Calculations on cubic ScAg₂Al (Fm-3m, #225) with DFT (r2SCAN) yield a free-carrier plasma frequency of 4.9 eV, a root-mean-square Fermi velocity of 0.64 ×10⁶ m/s, a spin-summed density of states at the Fermi energy of 0.39 per eV per atom, an electron–phonon coupling constant λ of 0.32, a λtr of 0.35 and a phonon energy ħω where cumulative λtr(ω) reaches λtr/2 of 9.2 meV.

With DFT (r2SCAN), we obtain for MgZr4Rh (P4/mmm) an electron–phonon coupling constant λ of 0.45, a percentage of the electron-phonon coupling constant λ from the three lowest branches of 38 %, a superconducting Tc of 0.52 K, an anisotropic superconducting transition temperature of 0.64 K, a Tc^McMillan of 0.63 K and a superconducting transition temperature from the Allen–Dynes formula of 0.64 K.